Q: What does r2SCAN give for Ca2AlVO6 in C2/m, no. 12?
A: The electron mass (along b) is 1.2 m_e, the electron mass (along c) is 1.4 m_e and the electron mass (normal to the bc plane) is 3.5 m_e.

Q: What does r2SCAN give for YIrC in P42/mmc, no. 131?
A: The electrons per atom (filled shells, Y 4d) is 1.9, the band centre from the Fermi level (filled shells, Y 4d) is -3.15 eV, the electrons per atom (filled shells, Ir 5d) is 7.6, the band centre from the Fermi level (filled shells, Ir 5d) is -3.02 eV, the electrons per atom (filled shells, C 2p) is 3.3 and the band centre from the Fermi level (filled shells, C 2p) is -4.02 eV.

Task: estimate the r2SCAN result for ZrFeSi2 in Pnma, no. 62.
Answer: resistivity times mean free path along worst axis 166 ×10⁻¹⁶ Ω m²

Task: estimate the r2SCAN result for Ca3Pd6PtB2 in R-3m.
Answer: unscreened plasma energy of free electrons 2.77 eV, least unscreened plasma energy over polarisations 2.26 eV, lowest plasmon 9.50 eV, plasmonic quality −ε1/ε2 at 633 nm 0.27, sunlight absorbed by an opaque piece 39 % and daylight through a 10 nm film 27 %